Simulation summary

## Ta_Co defect at a site 4.0 Å under the (0001) surface of ferromagnetically ordered Co
rev-vdW-DF2 results
height of Ta above the clean surface's top atoms: -3.94 Å
displacement of Ta from the lattice site: 0.03 Å
distance from Ta to the nearest Co: 2.52 Å
Bader charge of Ta: 1.07 e
change in the slab's magnetic moment: -5.1 μB
largest displacement of a host atom: 0.11 Å